First-principles data

Q: What does DFT-LDA give for P₂Te₃ [C2/m]?
A: The volume is 26 Å³ per atom.

Q: What does HSEsol+SOC give for RuCuGa2 [P4/mmm] (on the lattice of RuIrGa2)?
A: The calculated band gap is 0.0 eV.

Task: estimate the rev-vdW-DF2 result for AlBN2 [Cm].
Answer: lattice constant a 11.34 Å, lattice constant b 2.675 Å, lattice constant c 4.910 Å, density 3.114 g/cm³, mean distance to the nearest neighbour 1.592 Å and β of the conventional cell 109.5 °

Q: What does HSE06 hybrid DFT give for YZrBi [I4/mmm] (cell parameters taken from ScZrBi)?
A: The density of states within about 0.2 eV of the Fermi level is 0.759 states/eV per atom.

Task: estimate the HSE06 hybrid DFT result for BaIrBr₆ [R3̄m].
Answer: density of states within about 0.2 eV of the Fermi level 0.723 states/eV per atom

Q: What does r2SCAN meta-GGA give for LiTiNO [P-6m2] (remark: doubtful)?
A: The mean electron effective mass is 0.70 electron masses.

Task: estimate the EAM (force field) result for Zr₄NiCo [I422].
Answer: volume 18 Å³ per atom

Task: estimate the HSE06 hybrid DFT result for InAl₂P₂N [Imm2].
Answer: calculated smallest direct gap 1.810 eV